Simulation summary

cubic Nb<sub>3</sub>Pt(110) deposited on brownmillerite-type Ca<sub>2</sub>Al<sub>2</sub>O<sub>5</sub>(010) / r2SCAN+rVV10 / d<sub>min</sub> (film–substrate): 2.09 Å / interface dipole: 1.11 eV
orthorhombic ZnGeN<sub>2</sub>(010) deposited on tetragonal BaO<sub>2</sub>(001) / r2SCAN+rVV10 / work of separation per unit area: 1.31 J/m² / d<sub>min</sub> (film–substrate): 1.95 Å / interface dipole: 2.60 eV
chalcopyrite CaGeN<sub>2</sub>(100)/rhombohedral GeTe(11-20) / r2SCAN+rVV10 with HSE06 band edges / VBM of CaGeN<sub>2</sub> relative to GeTe: -1.74 eV / CBM of CaGeN<sub>2</sub> relative to GeTe: 1.57 eV
MoSi2-type TaNi<sub>2</sub>(110) deposited on rhombohedral Ga<sub>2</sub>O<sub>3</sub>(0001) / r2SCAN+rVV10 / d<sub>min</sub> (film–substrate): 1.96 Å / interface dipole: 0.909 eV
rhombohedral MgCN<sub>2</sub>(01-12) deposited on tetragonal AgLaOS(102) / r2SCAN+rVV10 / work of separation per unit area: 0.587 J/m² / d<sub>min</sub> (film–substrate): 2.03 Å / interface dipole: -0.114 eV
Fd-3m C(110) on P63/mmc GaS(0001) / r2SCAN+rVV10 / d<sub>min</sub> (film–substrate): 3.34 Å
tetragonal WSi<sub>2</sub>(001) deposited on monoclinic NbAs<sub>2</sub>(10-1), fit 3 / r2SCAN+rVV10 / work of separation per unit area: 2.09 J/m² / d<sub>min</sub> (film–substrate): 2.30 Å / Φ(WSi<sub>2</sub>) − Φ(NbAs<sub>2</sub>): -0.442 eV
I4/mmm In(110) on Fm-3m TiC(100) / r2SCAN+rVV10 / work of separation per unit area: 1.57 J/m² / d<sub>min</sub> (film–substrate): 2.30 Å / Φ(In) − Φ(TiC): -0.393 eV
hexagonal NbN(10-10) deposited on tetragonal Ba<sub>3</sub>In<sub>2</sub>O<sub>6</sub>(001) / r2SCAN+rVV10 / d<sub>min</sub> (film–substrate): 2.03 Å / interface dipole: 2.87 eV
I4/mmm OsAl2(110) on R-3c Al2O3(01-12), fit 2 / r2SCAN+rVV10 with HSE06 band edges / VBM of OsAl<sub>2</sub> relative to Al<sub>2</sub>O<sub>3</sub>: 3.96 eV / CBM of OsAl<sub>2</sub> relative to Al<sub>2</sub>O<sub>3</sub>: -3.20 eV
Fm-3m BaO(100) on Cmc21 SrBi2Ta2O9(100) / r2SCAN+rVV10 / d<sub>min</sub> (film–substrate): 2.18 Å / interface dipole: -3.49 eV
rhombohedral KLaS<sub>2</sub>(10-14)/cubic SrS(100) / r2SCAN+rVV10 with HSE06 band edges / VBM of KLaS<sub>2</sub> relative to SrS: -0.0867 eV / CBM of KLaS<sub>2</sub> relative to SrS: -0.0576 eV
Fm-3m ZrN(100) on Fm-3m InTe(100) / r2SCAN+rVV10 / work of separation per unit area: 1.33 J/m² / d<sub>min</sub> (film–substrate): 2.98 Å / Φ(ZrN) − Φ(InTe): -2.29 eV
Al<sub>0.7</sub>La<sub>0.3</sub>O<sub>0.91</sub>N<sub>0.39</sub>/GaN stack / dielectric-dependent PBE0 (remark: a learned potential made the glass) / computed electronic band gap of the insulating layer: 4.72 eV
Y<sub>3</sub>NbO<sub>7</sub> (C222<sub>1</sub>) / r²SCAN / modulus of rigidity: 83 GPa / Young's modulus: 209 GPa [observed: Y3NbO7 (Fm-3m): Young's modulus = 236 GPa]
Pm-3m BaZrO3(100) on Fd-3m Si(110), fit 2 / r2SCAN+rVV10 / work of separation per unit area: 1.07 J/m² / d<sub>min</sub> (film–substrate): 1.66 Å / interface dipole: -1.41 eV
Pm-3m RuAl(110) on Ama2 Sr2GeSe4(100), fit 2 / r2SCAN+rVV10 / d<sub>min</sub> (film–substrate): 2.36 Å / interface dipole: 1.21 eV
tetragonal Zr<sub>2</sub>Ni(110) deposited on fcc Rh(111) / r2SCAN+rVV10 / work of separation per unit area: 5.68 J/m² / d<sub>min</sub> (film–substrate): 2.51 Å / Φ(Zr<sub>2</sub>Ni) − Φ(Rh): -1.68 eV
trigonal TiSe<sub>2</sub>(0001) deposited on rhombohedral Bi<sub>2</sub>Te<sub>2</sub>S(0001) / r2SCAN+rVV10 (remark: this method failed a lab check: work of separation) / work of separation per unit area: 0.253 J/m²
MAX-phase Ti<sub>2</sub>AlN(0001) deposited on WC-type ZrTe(11-20) / r2SCAN+rVV10 / work of separation per unit area: 3.00 J/m² / d<sub>min</sub> (film–substrate): 2.68 Å / Φ(Ti<sub>2</sub>AlN) − Φ(ZrTe): 1.23 eV
Ag(001)/AlF<sub>3</sub>(10−10) interface / r2SCAN+rVV10 with HSE06 band edges / electron barrier height: 2.03 eV
Pd(001)/YVO<sub>4</sub>(100) interface / r2SCAN+rVV10 / equilibrium interface separation d<sub>eq</sub>: 1.89 Å
Ag<sub>2</sub>GaAlTe<sub>4</sub> (I-4) / r²SCAN / ion-clamped dielectric constant (r²SCAN): 8.67
C2/m Al2O3(100) on R3m BaTiO3(11-20) / r2SCAN+rVV10 / work of separation per unit area: 0.992 J/m² / d<sub>min</sub> (film–substrate): 1.86 Å / interface dipole: 1.40 eV